DFT results

ωB97M-V//ωB97X-D3(BJ) predicts that gaseous Ru(OAc)⁻ (quintet, anion of: (acetato)ruthenium) (remark: the triplet is spin-contaminated, so the true gap may differ much) has an electronic energy of the triplet relative to the quintet of 0.21 eV.
B2GP-PLYP-D3(BJ)//ωB97X-D3(BJ) predicts that gaseous MoHF2⁻ (quintet, anion of: difluorohydridomolybdenum) has an electronic energy of the triplet relative to the quintet of 0.43 eV.
ωB97M-V//ωB97X-D3(BJ) predicts that gaseous FeO(OH)⁺ (quintet, cation of: hydroxooxoiron) (remark: the triplet is spin-contaminated, so the true gap may differ much) has an electronic energy of the triplet relative to the quintet of 0.37 eV.
ωB97M-V//ωB97X-D3(BJ) predicts that gaseous RuH2F⁺ (quintet, rearranged, cation of: fluorodihydridoruthenium) has an electronic energy of the triplet relative to the quintet of 0.15 eV.